Calculated properties

According to DD-PBE0 on HSE06 geometries, Sc_Ga–Mn_Ga in GaN (charge +1, spin 3/2, about Cs symmetry, nucleus: Ga with 4 N at 1.93 to 2.01 Å, 3.15 Å from the atom with the most spin, mean of 2 alike) has a quadrupole coupling eQVzz/h of ⁶⁹Ga of 21.3 MHz and a net spin on the atom (in its Voronoi cell) of 0.007 electrons. At the DD-PBE0 on HSE06 geometries level, Ti_Ga–F_O in beta-Ga2O3 (charge +1, spin 1/2, on the O site with 3 Ga at a mean 1.91 Å and the Ga site with 6 O at a mean 2.00 Å, about C1 symmetry, nucleus: Ga with 4 O at 1.82 to 1.87 Å, 3.39 Å from the atom with the most spin) shows a quadrupole coupling eQVzz/h of ⁶⁹Ga of 16.7 MHz and a net spin on the atom (in its Voronoi cell) of 0.001 electrons.